| Compound | Symmetry | System | Theory | Remark | Result |
|---|---|---|---|---|---|
| α-cristobalite SiO₂(101) surface with 4.9 single silanols/nm² | - | etch step (*O)3Si(CH3) + HF(g) → (*O)3SiF + CH4(g) (HF replacing CH3), simulation cell of 1.63 nm² | r2SCAN+rVV10 | - | Si-F distance at the transition state (a bond that the reaction forms) 1.93 Å; C-H distance at the transition state (a bond that the reaction forms) 1.27 Å; scissile F–H bond length in the transition structure 1.26 Å; scissile Si–C bond length in the transition structure 2.07 Å; lower limit on the imaginary-mode frequency νi at the saddle point 696 cm⁻¹ |
| the gas-phase dissociation C2F5Cl⁺ → CF2Cl⁺ + CF3 | - | parent molecule: chloropentafluoroethane | ωB97M-V//ωB97X-D3(BJ) | not checked against measurements | reaction energy for dissociation at 0 K 0.54 eV |
| the reaction Al(CH3)2Cl* + RuCl4* → Al(CH3)2Cl2* + RuCl3* on Al-terminated RuAl(100) | - | - | rev-vdW-DF2 | close to its periodic image, so may depend on the cell's size; further bonds break past the saddle | r(Ru···Cl) of the scissile bond in the transition structure 2.99 Å; d(Al–Cl) at the transition state for the incipient bond 3.58 Å; ν‡ (magnitude of the imaginary frequency, fixed slab) 105 cm⁻¹; net atomic Bader charges summed over the adsorbate in the transition state -3.41 e; zero-point energy contribution to the forward activation barrier 0.01 eV |
| gaseous InMe(NH2) | - | name: amido(methyl)indium | CCSD(T)//ωB97X-D3(BJ) | not checked against measurements | vertical ionization potential 7.31 eV; adiabatic ionisation energy 6.25 eV; EA_vert 1.12 eV |
| reaction TiO(OH)(g) + e⁻ → TiO(g) + OH⁺(g) + 2e⁻ | - | - | CCSD(T)//ωB97X-D3(BJ) | not checked against measurements; some of this molecule's thresholds have a large triples correction | thermodynamic threshold (T = 0 K) 17.62 eV |
| amorphous In-Ga-Zn oxide (In:Ga:Zn = 1:1:4) | - | Zn atom (bonded to 5 O; 3.94 Å from the defect) at interstitial H (charge -1; as H on metal; nearest metals Ga at 1.5 Å, Ga at 2.3 Å, Zn at 2.5 Å, Zn at 3.0 Å and Ga at 3.1 Å) | LAK on r2SCAN geometries | such values missed their lab check; a learned potential made the glass; usually not the lowest form at this charge | ⁶⁷Zn quadrupolar coupling constant C_Q 15.4 MHz |
| zinc blende ZnO with Cd on 50% of the cation sites | - | stress-free, one quasi-random Zn24Cd24O48 cell | DFT-LDA | not checked against measurements | ΔE vs. wurtzite (B4) 14.0 meV per formula unit |
| B4 ZnO | - | oxygen-site carbon (CO), charge 0, spin 1, about C1 symmetry, nucleus: C with 4 Zn at 2.01 to 2.05 Å, part of the defect and with the most spin | PBEsol on HSE06 geometries | - | A_iso(¹³C) 38.2 MHz; dipolar ¹³C hyperfine coupling constant T (A∥ = a_iso + 2T) -23.7 MHz; Voronoi atomic spin population ρ 1.077 electrons |
| HfZrO4 | Pc | interstitial N, polar orthorhombic phase, Hf and Zr in alternate (001) planes, charge 0, spin 1/2, about C1 symmetry, nucleus: N with 1 O at 1.34 Å, 1 Hf at 2.11 Å and 2 Zr at 2.12 to 2.89 Å, part of the defect and with the most spin | PBEsol on HSE06 geometries | - | ¹⁴N Fermi contact hyperfine constant 15.7 MHz; nitrogen-14 anisotropic hyperfine parameter (A∥ − a)/2 32.8 MHz; ¹⁴N nuclear quadrupole coupling constant -5.69 MHz; Voronoi atomic spin population ρ 0.621 electrons |
| YAl3N4 | Cm | P on Al's site, an ordered alloy, on the 2a site with 4 N neighbours at a mean 1.96 Å | r²SCAN | - | Bader charge of the P atom in charge state +2 3.43 e; Bader charge of the P atom in charge state 0 1.96 e; Bader charge of the P atom in charge state -2 0.47 e; Bader charge of the P atom in charge state -3 -0.15 e |
| Ni(111)-mediated cleavage SiHOCH(CH₂N(CH₃)₂)(CH₃)_ads → dmap_ads + SiH_ads | - | dmap: 1-dimethylamino-2-propoxide | harmonic transition-state theory on optB88-vdW//rev-vdW-DF2 | the same calculation in rev-vdW-DF2 missed its lab check on barriers | log10(k1/s⁻¹), forward step, T = 200 °C 3.4; log10(k1/s⁻¹), forward step, T = 300 °C 5.1; log10(k1/s⁻¹), forward step, T = 400 °C 6.3; common logarithm of the rate constant of the back reaction in s⁻¹ per site, at 300 °C and unit coverages 6.9 |
| zinc-blende BN | - | native nitrogen interstitial (Nᵢ), charge +1, spin 1, about D2d symmetry, nucleus: N with 4 B at 1.52 to 1.58 Å, 2.25 Å from the atom with the most spin, mean of 8 alike | DD-PBE0 on HSE06 geometries | the sign means little, as η is near 1 | ¹⁴N nuclear quadrupole coupling constant -0.52 MHz |
| zinc-blende SiGe | - | tin-fluorine pair (Sn_Ge–Fᵢ), an ordered alloy, charge -1, atom: Si with 1 F at 1.80 Å, 3 Ge at 2.40 Å and 1 Sn at 2.63 Å, 1.8 Å from the defect | PBEsol ΔSCF on r2SCAN geometries | such values missed their lab check; one k-point can split like atoms by about 0.3 eV; the frozen core may make Si's shifts 10 to 20% too large | change in silicon 2p binding energy from its perfect-crystal value -0.02 eV |
| CH₃CH(CH₃)NC(CH₃)NC(CH₂)CH₃* dissociation to CH₃CH(CH₂)NC(CH₃)NC(CH₂)CH₃* + H* at the (111) surface of copper | - | - | harmonic transition-state theory on optB88-vdW//rev-vdW-DF2 | the same calculation in rev-vdW-DF2 missed its lab check on barriers | log10(k1/s⁻¹), forward step, T = 200 °C -1.1; log10(k1/s⁻¹), forward step, T = 300 °C 1.2; log10(k1/s⁻¹), forward step, T = 400 °C 2.9; common logarithm of the rate constant of the back reaction in s⁻¹ per site, at 300 °C and unit coverages 7.1 |
| Si site occupied by Ti in a stack of amorphous SiO₂ between two TiN(001) contacts with an extra 1.7 O per nm² | - | interface #1, 2.1 Å from the electrode's outermost atomic layer, first shell of 1 N and 3 O, 8.6×10¹³/cm² | LAK | one site in one model | number of electrons transferred from the defect to the electrode (Bader) -0.53; Bader partial charge of Ti 2.15 e |
| hydroxylated monoclinic HfO2(-111), with 2.3 terminal OH and 2.3 bridging OH per nm² | - | O atom (bonded to C, and to Hf of the surface; O-C 1.27 Å, O-surface Hf 2.20 Å) of intact adsorbed CoCp(CO)2, coverage 0.76 per nm² | r2SCAN on r2SCAN+rVV10 geometries | a bond of the surface opens | Q_Bader of O (ground state) -1.28 e; q_Bader(O) with the core hole (hole charge included) -0.76 e; screening electrons gained by the adsorbate with the core hole (Bader count, which overstates charge transfer) 0.28 |
| AsH₃ on AlN(0001) with the top Al atoms 75% NH₂- and 25% NH₃-covered | - | molecular adsorption, coverage 1.00 nm⁻² | r2SCAN+rVV10 | the slab has an unscreened polarization field | distortion energy of the surface on adsorption 0.00 eV; distortion energy of the adsorbate, E_dist,ads 0.00 eV; interaction energy (E_int) of the distorted fragments, adsorbate and surface -0.23 eV; nonlocal correlation contribution to the adsorption energy (dispersion) -0.13 eV; ΔZPE of adsorption 0.03 eV; ω_max of the adsorbate (harmonic) 2203 cm⁻¹ |
| free pair of neutral manganese and indium atoms | - | energies in the center-of-mass system, collision at zero impact parameter, lowest state found | scalar-relativistic MP2 | not checked against measurements | distance of closest approach r0 at E = 3000 eV 0.432 Å |
| an extra O atom in amorphous Ta75Si25 | - | mean over cells, without zero-point energy | RPBE on rescaled r2SCAN geometries | not checked against measurements; the glass itself settled at a site, which makes this unsure; for H in metallic glasses such barriers are mostly above the measured ones; a learned potential made the glass | Ea for diffusion 1.81 eV |
| Lu3Ir | Pnma | r2SCAN structure, axes c < a < b | r²SCAN | - | average carrier speed at the Fermi level 2.87 ×10⁵ m/s |
| diamond-cubic Ge | Fd3̄m, no. 227 | arsenic at an interstitial site (Asᵢ) | HSE | an unsure finite-size correction; a lower state may be missing; spin-orbit coupling matters here, and is left out; this method missed its lab check | transition level (+1/−1) above Ev 0.43 eV; transition level (+1/−1) below Ec 0.33 eV |
| H/GaN(0001̄) | - | reaction GaCH3(g) + H* → GaH(CH3)* (insertion in a surface bond) at a surface N atom, H-covered to 0.75 monolayer, 1.05 nm² periodic surface cell | r2SCAN+rVV10 | - | Bader net atomic charge on the reacting N atom, transition state -1.55 e; Bader net atomic charge on the reacting H atom, transition state 0.01 e; Bader net atomic charge on the reacting Ga atom, transition state 0.90 e |
| amorphous In-Ga-Zn oxide (In:Ga:Zn = 2:1:1) | - | In atom (bonded to 5 O; 2.25 Å from the defect) at an O vacancy (charge +2; the missing O was bonded to 2 In and 1 Ga; nearest metals In at 2.3 Å, Ga at 2.4 Å, In at 2.4 Å, In at 2.7 Å and Ga at 3.5 Å) | HSE06 on r2SCAN geometries | such values missed their lab check, which had only other elements; a learned potential made the glass; includes a lasting rearrangement of the glass | QCC C_Q for In-115 184 MHz |
| short-circuited MoN(0001)/Hf₀.₅Zr₀.₅O₂(001)/MoN(0001) capacitor with a polar Pca2_1 film and Mo-terminated electrodes | - | 8-cation-plane slab with ordered cations, MoN in the NiAs structure epitaxially strained to the slab, atomically abrupt contacts, no domain walls, zero of polarization at cubic fluorite | r2SCAN+rVV10 | not checked against measurements | minimum in-plane principal strain applied to the electrode to match the film (positive for tension) -8.1 %; electrode ε1 (higher principal value, matched to film, tensile +) 1.9 % |